Within r2SCAN with HSE06 band edges, an interstitial Ag atom (Ag<sub>i</sub>) in zincblende GeSi (remark: a lower state may be missing) is found to have a maximum stable charge state of 1 e and a lowest stable charge state q of 0.00 e. A Cl substitutional on O (ClO) in rutile O<sub>2</sub>Sn (P4<sub>2</sub>/mnm, tetragonal) was studied in HSE06 (remark: a further charge may be stable; this method missed its lab check), where its maximum stable charge state equals 1 e and its lowest stable charge state q equals 0.00 e. An interstitial Ag atom (Ag<sub>i</sub>) in polar orthorhombic HfO<sub>2</sub> (Pca2<sub>1</sub>, orthorhombic) was studied in HSE06 (remark: a further charge may be stable; a lower state may be missing; the carriers may be the host's own; this method missed its lab check), where its maximum stable charge state equals 3 e and its lowest stable charge state q equals -1 e. An interstitial W atom (W<sub>i</sub>) in O<sub>4</sub>SiZr (I4<sub>1</sub>/amd, tetragonal) was studied in HSE06 (remark: a lower state may be missing; this method missed its lab check), where its maximum stable charge state equals 6 e. Within r2SCAN with HSE06 band edges, an interstitial Li atom (Li<sub>i</sub>) in monoclinic Ga<sub>2</sub>O<sub>3</sub> (remark: a lower state may be missing) is found to have a maximum stable charge state of 1 e and a lowest stable charge state q of 0.00 e. A C substitutional on Ta (CTa) in orthorhombic N<sub>5</sub>Ta<sub>3</sub> (occupying 8f with 6 N neighbours at an average 2.09 Å) was studied in HSE06 (remark: not checked against measurements), where its maximum stable charge state equals 3 e and its lowest stable charge state q equals -1 e. Within DD-RSH-CAM, In on Si's site in GeSi3 (P-4m2) (an ordered alloy, on the 2g site with 2 Si + 2 Ge neighbours at a mean 2.38 Å) (remark: this method missed its lab check) is found to have a maximum stable charge state of 0.00 e and a lowest stable charge state q of -1 e. Within r2SCAN with HSE06 band edges, a P substitutional on Li (PLi) in ferroelectric LiO<sub>3</sub>Ta (R3c, rhombohedral) (remark: a further charge may be stable) is found to have a maximum stable charge state of 4 e and a lowest stable charge state q of 2 e. Within r2SCAN with HSE06 band edges, a Sr substitutional on Sn (SrSn) in ordered inverse spinel O<sub>4</sub>SnZn<sub>2</sub> (P4<sub>1</sub>22, tetragonal) (remark: a further charge may be stable) is found to have a maximum stable charge state of 0.00 e and a lowest stable charge state q of -2 e. Within r2SCAN with HSE06 band edges, an interstitial Cu atom (Cu<sub>i</sub>) in B<sub>4</sub>C (Cm, monoclinic) (remark: a lower state may be missing; a further charge may be stable) is found to have a maximum stable charge state of 1 e and a lowest stable charge state q of -1 e. Within DD-RSH-CAM, an interstitial Ta atom (Ta<sub>i</sub>) in zincblende InP (remark: a lower state may be missing; a charge may not be stable; this method missed its lab check) is found to have a maximum stable charge state of 5 e. Zn on Mg's site in rutile MgF2 (P42/mnm) was studied in r2SCAN with HSE06 band edges (remark: a further charge may be stable), where its maximum stable charge state equals 1 e. Within r2SCAN with HSE06 band edges, a Cr substitutional on La (CrLa) in hexagonal La<sub>2</sub>O<sub>3</sub> (P-3m1, trigonal) (remark: this method missed its lab check) is found to have a maximum stable charge state of 3 e and a lowest stable charge state q of -3 e. An interstitial Ta atom (Ta<sub>i</sub>) in diamond-cubic Ge (Fd-3m, cubic) was studied in r2SCAN with HSE06 band edges (remark: a lower state may be missing; a charge may not be stable; this method missed its lab check), where its maximum stable charge state equals 2 e. Ga on Ge's site in alpha-GeTe (R3m) was studied in DD-RSH-CAM (remark: this method missed its lab check), where its maximum stable charge state equals 0.00 e and its lowest stable charge state q equals -1 e. Within HSE06, a H substitutional on O (HO) in HfO<sub>4</sub>Zr (P-1, triclinic) (ordered alloy, host site 2i (neighbors: 1 × Hf, 2 × Zr, 1 × O, ⟨d⟩ = 2.20 Å)) (remark: the carriers may be the host's own; a further charge may be stable; this method missed its lab check) is found to have a maximum stable charge state of 1 e. C on As's site in CuAu-ordered GaAlAs2 (P-4m2) (an ordered alloy) was studied in HSE06 (remark: not checked against measurements), where its maximum stable charge state equals 0.00 e and its lowest stable charge state q equals -1 e. A Ga substitutional on W (GaW) in 2H-S<sub>2</sub>W was studied in DD-RSH-CAM (remark: a lower state may be missing; this method missed its lab check), where its maximum stable charge state equals 0.00 e. Within HSE06, a vanadium substitutional on Zn in GaInO<sub>4</sub>Zn (R3m, rhombohedral) (remark: a further charge may be stable; this method missed its lab check) is found to have a maximum stable charge state of 3 e and a lowest stable charge state q of 0.00 e. A Ta substitutional on Cd (TaCd) in wurtzite CdS (P6<sub>3</sub>mc, hexagonal) was studied in r2SCAN+rVV10 with HSE06 band edges (remark: a further charge may be stable), where its maximum stable charge state equals 3 e and its lowest stable charge state q equals 0.00 e. An I substitutional on Te (ITe) in tellurantimony (Sb<sub>2</sub>Te<sub>3</sub>) (6c site, 3-fold coordinated by antimony, average site–Sb distance 3.00 Å) was studied in HSE06 (remark: a further charge may be stable; this method missed its lab check), where its maximum stable charge state equals 1 e and its lowest stable charge state q equals 0.00 e. Within r2SCAN with HSE06 band edges, an interstitial As atom (As<sub>i</sub>) in 3C-CSi (remark: a lower state may be missing; the guest may have taken a host atom's site; a further charge may be stable) is found to have a maximum stable charge state of 5 e. An Al substitutional on Si (AlSi) in alpha-quartz O<sub>2</sub>Si was studied in DD-RSH-CAM (remark: a lower state may be missing; a further charge may be stable; this method missed its lab check), where its maximum stable charge state equals 3 e and its lowest stable charge state q equals -1 e. A Re substitutional on B (ReB) in h-BN (P6<sub>3</sub>/mmc, hexagonal) was studied in DD-RSH-CAM, where its maximum stable charge state equals 2 e and its lowest stable charge state q equals -2 e.